compound, system, functional, remark, "mean ICOHP of the intact Al–O back bonds before modification, for surface Al bonded to 1 S of the added atoms [eV]", "average Al-O back-bond ICOHP after surface modification (unbroken bonds, surface Al with 1 added S) [eV]"
"initially bare amorphous Al2O3, after replacing 0.9 O per nm² by S", 1.11 nm² cell, r2SCAN+rVV10, from a provisional projection; one patch of a glass that a learned potential made, -5.48, -5.47